First-principles data

crystal; case; theory; remark; energetically favoured charge state with EF at the top of the Al0.25Ga0.75N valence band [e]; thermodynamically stable charge state at EF = E_CBM in Al0.25Ga0.75N [e]
interstitial hydrogen close to the interface between Al2O3 and Al0.25Ga0.75N(0001); a-Al2O3 on Ga-face Al0.25Ga0.75N(0001), interface 1, 5.0 Å into the a-Al2O3, 1 O neighbours for q = +1, 2 Al for q = -1; HISS; "one site in one model; shallow levels aren't counted; its depth differs with its charge"; 1; -1
near-interface N dangling bond back-bonded to two Si and one Al for Si3N4 on polar Al0.25Ga0.75N faces; 1.1 Å into the amorphous Si3N4 from interface 1, the metal face, (0001), of Al0.25Ga0.75N against Si3N4; HISS; "one site in one model; shallow levels aren't counted; the carrier is trapped on other atoms nearby"; 0.00; -1
Ga dangling bond (backed by three N) with Si in place of the Ga near the interface of SiO2 on the polar faces of Al0.25Ga0.75N; in Al0.25Ga0.75N, 0.6 Å from the metal-polar Al0.25Ga0.75N(0001)/SiO2 interface (no. 1); TASK; "one site in one model; shallow levels aren't counted; the defect moves or rebonds away from this site; its depth differs with its charge"; 2; -1